According to M06-SX, GaBP₂ (P3m1, trigonal) (+2% axial strain in the [11̄00] direction) has a calculated band gap of 0.99 eV.